crystal  system  functional  remark  ¹⁷O quadrupolar coupling constant C_Q [MHz]  η (EFG)
non-crystalline InGaZnO₄  O atom (bonded to 1 In, 1 Ga and 2 Zn; 3.17 Å from the defect) at interstitial H (charge -1; as H on metal; nearest metals Zn at 1.6 Å, In at 2.1 Å, Zn at 2.8 Å, In at 3.0 Å and Ga at 3.3 Å)  DFT (r2SCAN)  such values missed their lab check; a learned potential made the glass; usually not the lowest form at this charge  3.55  0.56